Calculated properties

cyclo[CH2CH2CH2CHCH] adsorbed on Mo/Si-terminated tetragonal MoSi2(110) by rev-vdW-DF2 (remark: this method missed its lab check) => chemisorption or physisorption energy (negative if bound) -1.19 eV, energy of formation from CH4(g) and H2(g) 3.62 eV
BHI2 adsorbed on Mo(110) by RPBE//rev-vdW-DF2 (remark: the same calculation in rev-vdW-DF2 missed its lab check; some starts fell apart, so it may be short-lived) => chemisorption or physisorption energy (negative if bound) -0.33 eV, E_f [HI(g)/BH3(g)/H2(g) reference] -1.48 eV
EtSH adsorbed on bare In0.5Ga0.5As(110), coverage 0.69 per nm², intact by HSE06-D3//r²SCAN+rVV10 (remark: the same calculation in r2SCAN+rVV10 missed its lab check; the alloy is an ordered stand-in) => E_slab+ads − E_slab − E_ads,free -1.16 eV
AlCl3/Ge(100) adsorption system, bare p(2×2) substrate with buckled dimers, coverage 0.78 × 10¹⁴ cm⁻², molecular state by ωB97M-V//r²SCAN+rVV10 (remark: the same calculation in r2SCAN+rVV10 missed its lab check; counts from the monomer, though the vapour can be largely dimers) => E_slab+ads − E_slab − E_ads,free -1.88 eV
NH3 on the bare, symmetric-dimer (2×1)-reconstructed diamond(100) surface, coverage 0.99 × 10¹⁴ cm⁻², molecular state by RPA@PBEsol//r²SCAN+rVV10 (remark: this method missed its lab check) => E_slab+ads − E_slab − E_ads,free -0.42 eV
SiHMe3 adsorbed on bare C54-TiSi2(001), coverage 0.64 per nm², intact by rev-vdW-DF2 (remark: not checked against measurements; the thin slab distorts; the surface is metastable, as it has a lower form; at best metastable, as a reacted form is lower in r2SCAN+rVV10) => E_slab+ads − E_slab − E_ads,free -0.87 eV
BMe3 adsorbed on bare Ir(111), coverage 0.98 × 10¹⁴ cm⁻², molecular state by r²SCAN+rVV10 (remark: this method missed its lab check; at best metastable, as a reacted form is lower in r2SCAN+rVV10) => E_slab+ads − E_slab − E_ads,free -0.60 eV
MoOCl4 adsorbed on the clean m-WO3(001) surface, coverage 0.92 × 10¹⁴ cm⁻², molecular state by HSE06-D3//r²SCAN+rVV10 (remark: not checked against measurements) => E_slab+ads − E_slab − E_ads,free -1.22 eV
SiBr2Cl2 adsorbed on Si-terminated TaSi2(10-12) by optB88-vdW//rev-vdW-DF2 (remark: the same calculation in rev-vdW-DF2 missed its lab check) => chemisorption or physisorption energy (negative if bound) -0.59 eV, formation energy with HCl(g), SiH4(g), HBr(g) and H2(g) as reference species -3.76 eV
AsH3 adsorbed on amorphous SiO2 with 4.1 Si-CH3 per nm², coverage 0.69 per nm², intact by rev-vdW-DF2//r²SCAN+rVV10 (remark: not checked against measurements; one small patch, and a learned potential made the glass) => E_slab+ads − E_slab − E_ads,free -0.29 eV
adsorbed NH3 on N/Ti-terminated TiN(100) by rev-vdW-DF2 (remark: this method missed its lab check) => chemisorption or physisorption energy (negative if bound) -0.86 eV
atomic S/Cu(111), clean surface, coverage of 1.14 × 10¹⁴ cm⁻² by vdW-DF2 (remark: the same calculation in r2SCAN+rVV10 missed its lab check) => E_slab+ads − E_slab − E_ads,free -3.79 eV
WF6 adsorbate on a clean Cu2O(111) substrate, coverage 0.81 × 10¹⁴ cm⁻², molecular state by HSE06-D3//r²SCAN+rVV10 (remark: not checked against measurements) => E_slab+ads − E_slab − E_ads,free -1.38 eV
octafluorocyclobutane adsorbed on hydroxylated monoclinic HfO2(-111), with 2.3 terminal OH and 2.3 bridging OH per nm², coverage 0.76 × 10¹⁴ cm⁻², molecular state by ωB97M-V//r²SCAN+rVV10 (remark: not checked against measurements) => E_slab+ads − E_slab − E_ads,free -0.65 eV
CO2 adsorbed on CsCl-type RuSi(110) with Ru/Si termination by rev-vdW-DF2 (remark: this method missed its lab check) => chemisorption or physisorption energy (negative if bound) -0.16 eV, E_f [H2O(g)/CH4(g)/H2(g) reference] 1.82 eV
iPrOH adsorbed on hydroxylated wurtzite ZnO(10-10), with 3.0 terminal OH, 3.0 bridging OH and 3.0 H2O per nm², coverage 0.75 × 10¹⁴ cm⁻², molecular state by r²SCAN+rVV10 (remark: not checked against measurements) => E_slab+ads − E_slab − E_ads,free -0.86 eV
H2S on the clean (001) surface of tetragonal β-Mo2N-type W2N, coverage 0.68 × 10¹⁴ cm⁻², molecular state by RPBE (remark: the same calculation in r2SCAN+rVV10 missed its lab check; the clean slab may have lower forms; the surface is metastable, as it has a lower form; at best metastable, as a reacted form is lower in r2SCAN+rVV10; a bond of the surface opens) => E_slab+ads − E_slab − E_ads,free -0.48 eV
atomic H adsorbed on β-Si3N4(0001) with 6.0 F and 6.0 NH per nm², coverage 0.67 per nm² by r²SCAN+rVV10 (remark: not checked against measurements) => E_slab+ads − E_slab − E_ads,free -0.10 eV, ΔE_ads relative to ½ H2(g) 2.23 eV
hexafluoroacetylacetone (enol) adsorbed on bare β-Ga2O3(010), coverage 0.73 × 10¹⁴ cm⁻², molecular state by ωB97M-V//r²SCAN+rVV10 (remark: not checked against measurements; the surface is metastable, as it has a lower form; at best metastable, as a reacted form is lower in r2SCAN+rVV10; a bond of the surface opens) => E_slab+ads − E_slab − E_ads,free -2.66 eV
AlMe2Cl adsorbed on fluorinated α-Al2O3(0001), with 15.3 bridging F per nm², coverage 0.73 × 10¹⁴ cm⁻², molecular state by HSE06-D3//r²SCAN+rVV10 (remark: not checked against measurements; counts from the monomer, though the vapour can be largely dimers) => E_slab+ads − E_slab − E_ads,free -0.52 eV
benzaldehyde adsorbed on hydroxylated anatase TiO2(001), with 4.7 terminal OH per nm², coverage 0.78 per nm², intact by ωB97M-V//r²SCAN+rVV10 (remark: not checked against measurements; the real surface's reconstruction is left out) => E_slab+ads − E_slab − E_ads,free -0.94 eV
SiH4 adsorbed on Ni/Si-terminated NiSi(111) precovered with 2.6 Si per nm², 1.16 nm² cell by optB88-vdW//rev-vdW-DF2 (remark: the same calculation in rev-vdW-DF2 missed its lab check on clean surfaces) => chemisorption or physisorption energy (negative if bound) -0.29 eV, change in adsorption energy relative to the clean surface (positive = weaker binding) 0.02 eV
CF2 adsorbed on bare bixbyite-structured Y2O3(111), coverage 0.52 × 10¹⁴ cm⁻², molecular state by RPBE-D3//r²SCAN+rVV10 (remark: not checked against measurements; at best metastable, as a reacted form is lower in r2SCAN+rVV10) => E_slab+ads − E_slab − E_ads,free -1.71 eV
H2O2 adsorbed on Si0.5Ge0.5(100), with OH on each dimer's Si and H on its Ge, on alternate sides of the row, coverage 0.82 per nm², intact by RPBE-D3//r²SCAN+rVV10 (remark: not checked against measurements; one random arrangement of the alloy; at best metastable, as a reacted form is lower in r2SCAN+rVV10) => E_slab+ads − E_slab − E_ads,free -0.56 eV